Simulation summary

At the PBEsol at r2SCAN's lattice level, Be on Ga's site in zinc-blende GaAs (F-43m) (charge -1, Td symmetry) shows an average Be–As bond length (4 bonds of the defect Be, 64-site supercell, single k-point) of 2.284 angstrom.